First-principles data

At the ωB97M-V/SMD//B3LYP-D4 with 12 explicit outer waters level, the electrode reaction [TiOCl2(OH)2(H2O)]²⁻ + H⁺ + e⁻ = [TiCl2(OH)3(H2O)]²⁻ (aq) (remark: the method's mean absolute error on like measurements is 0.19 V; a species often fell apart among outer waters) shows a standard reduction potential vs. SHE of -0.15 V.

At the r²SCAN-D4/SMD//B3LYP-D4 with 12 explicit outer waters level, the electrode reaction [WO2Cl2(OH)2]²⁻ + H⁺ + e⁻ = [WOCl2(OH)3]²⁻ (aq) (remark: the method's mean absolute error on like measurements is 0.30 V) shows a standard reduction potential vs. SHE of -0.76 V.

At the r²SCAN-D4/SMD//B3LYP-D4 with 12 explicit outer waters level, the aqueous half-reaction [Sn(C6H4O2)(OH)3(H2O)]⁻ + 2 H⁺ + 2 e⁻ ⇌ [Sn(C6H4O2)(OH)]⁻ + 3 H2O (ligand, in any protonation state: catecholate) (remark: the method's mean absolute error on like measurements is 0.30 V) shows a standard reduction potential vs. SHE of -0.04 V.

According to LC-ωPBE-D3(BJ)/SMD//B3LYP-D4 with no outer waters and a literature proton hydration energy, the single-electron reduction [Ce(C10H12N2O8)(H2O)2] → [Ce(C10H12N2O8)(H2O)2]⁻ in aqueous solution (ligand, in any protonation state: ethylenediaminetetraacetate) (remark: the same calculation in ωB97M-V/SMD missed its lab check; the method's mean absolute error on like measurements is 0.44 V) has a standard reduction potential vs. SHE of 1.44 V.

At the ωB97M-V/SMD//B3LYP-D4 with no outer waters and a literature proton hydration energy level, the aqueous half-reaction [Cu(NH3)5(H2O)]³⁺ + e⁻ ⇌ [Cu(NH3)5]²⁺ + H2O (remark: this method missed its lab check; the method's mean absolute error on like measurements is 0.49 V) shows a standard reduction potential vs. SHE of 2.55 V.

At the ωB97M-V/SMD//B3LYP-D4 with no outer waters level, the aqueous half-reaction [WO2Cl(OH)(H2O)2] + H⁺ + e⁻ ⇌ [WOCl(OH)2(H2O)2] (remark: this method missed its lab check; the method's mean absolute error on like measurements is 0.49 V) shows a standard reduction potential vs. SHE of -0.20 V.

According to LC-ωPBE-D3(BJ)/SMD//B3LYP-D4 with no outer waters and a literature proton hydration energy, the aqueous half-reaction [VO2F2]⁻ + H2O + e⁻ ⇌ [VOF2(OH)2]²⁻ (remark: the same calculation in ωB97M-V/SMD missed its lab check; the method's mean absolute error on like measurements is 0.44 V) has a standard reduction potential vs. SHE of -0.22 V.

According to r²SCAN-D4/SMD//B3LYP-D4 with 12 explicit outer waters, the electrode reaction [Ru(HO2)3(H2O)3]⁺ + e⁻ = [Ru(HO2)3(H2O)3] in aqueous solution (ligand, in any protonation state: peroxide) (remark: the method's mean absolute error on like measurements is 0.30 V) has a standard reduction potential vs. SHE of 0.33 V.

At the r²SCAN-D4/SMD//B3LYP-D4 with 12 explicit outer waters level, the electrode half-reaction [WOCl2(OH)(H2O)2] + H⁺ + e⁻ = [WCl2(OH)2(H2O)2] in water (remark: the method's mean absolute error on like measurements is 0.30 V) shows a standard reduction potential vs. SHE of -0.76 V.

At the LC-ωPBE-D3(BJ)/SMD//B3LYP-D4 with no outer waters and a literature proton hydration energy level, the aqueous half-reaction [TiF3(OH)(H2O)2] + e⁻ ⇌ [TiF3(OH)(H2O)2]⁻ (remark: the same calculation in ωB97M-V/SMD missed its lab check; the method's mean absolute error on like measurements is 0.44 V) shows a standard reduction potential vs. SHE of -0.63 V.